Computed values

With GGA-PBEsol, we obtain for Al2As2GaInSb2 in No. 8 a ΔHf of -0.19 eV/atom.
Calculations on Mg2Na2PSb in No. 129 ((2+2) SL) with GGA-PBEsol yield a single-crystal elastic constant C33 of 61.43 GPa, a single-crystal elastic constant C44 of 14.98 GPa, a Poisson's ratio (Hill) of 0.261, a speed of sound (longitudinal, polycrystalline) of 4.557 km/s, a transverse sound velocity vt of the polycrystalline aggregate of 2.591 km/s and a Debye temperature ΘD from the average sound velocity of 297.2 K.
Calculations on AuCs2H5 in No. 107 with PET-OMAD-S (machine-learned potential) yield a bulk modulus K of 11 GPa.
Calculations on MoSiTi in No. 69 with PET-OMAD-S (machine-learned potential) yield a volume per atom of 14.5 Å³/atom.